Calculated properties

* Ni3Sn-type UPt3(0001) surface, slab thickness = 5.0 Å: PBEsol+SOC (remark: doubtful) work function 4.62 eV